DFT results

Crystal, Space group, System, Theory, Remark, Result
Nb2Se3(010), "P2_1/m, monoclinic", 5.2 Å thick film, r²SCAN, doubtful: it includes the strain energy of another functional's geometry, surface formation energy 0.71 J m⁻²
Si2GeSn, R3m, "neutral Sn interstitial, 52-atom cell", r²SCAN, -, average DOS within approximately ±0.4 eV of the Fermi level 0.102 states/eV per atom
GaBS2, P-6m2, "neutral Ga vacancy, 32-atom cell, from the pure elements", MACE-MPA-0 (machine-learned potential), doubtful: it includes the strain energy of another functional's geometry, defect formation enthalpy ΔH_f 2.84 eV
MoRu(11-20), "P-6m2, hexagonal", 8.2 Å thick film, r²SCAN, -, surface formation energy 2.73 J m⁻²